InScTe3 (Cmc21), -4.5% uniaxial strain along [100] by HSE06+D3 (remark: doubtful: two programs disagree under rev-vdW-DF2) → longest distance from Te to its first shell of neighbours 2.982 Å
C3H20N4Se10 (Fmm2) by r2SCAN+rVV10 (remark: doubtful) → hole mass (harmonic mean over directions) 3.823 m_e
Au (Cmcm) by BEEF-vdW → computed band gap 0.00 eV [observed: Au (phase not stated): band gap = 0 eV (a metal, no gap)]
Al3MgBa (I-4m2) by WC → computed band gap 0.00 eV
CdSrF4 (Cmcm) by EV93 → computed band gap 4.09 eV
HfO (P-62m) by r2SCAN-L → density of states within about 0.2 eV of the Fermi level 0.024 states/eV per atom
GaAl2InP3Sb (Imm2) by GGA-PBEsol → mean electron mass 0.17 electron masses
Zn2Mg2S3Se (R3m) by MS1 → computed smallest direct gap 2.348 eV